DFT results

Formula  Symmetry  System  Functional  Remark  Surface formation energy [J/m^2]
AlMn  #141  (1 0 1) surface, 6.6 Å slab  PBEsol+SOC  -  2.47
BaLiP  #187  (112̄0) surface, 8.7 Å slab  MACE-MPA-0 (machine-learned potential)  -  0.65
scheelite-type LuPO₄  -  (0 0 1) surface, 5.5 Å slab  SevenNet-0+D3(BJ) (machine-learned potential)  -  0.98
Zn₃Cd₂S₂Se₃  #160  (112̄0) surface, 4.0 Å slab  BEEF-vdW  doubtful: it includes the strain energy of another functional's geometry  0.28
SrH₄N₂  #141  (0 0 1) surface, 10.9 Å slab  PBEsol+D3(BJ)  doubtful: it includes the strain energy of another functional's geometry  0.56
ZrCu2In  Fm-3m  (110) surface, 4.5 Å film  r2SCAN  -  1.48
PdTa  #123  (1 1 0) surface, 5.9 Å slab  LDA  doubtful: it includes the strain energy of another functional's geometry  2.67
In₂Ba₃Ge₂  #71  (1 0 0) surface, 11.2 Å slab  r2SCAN  -  0.74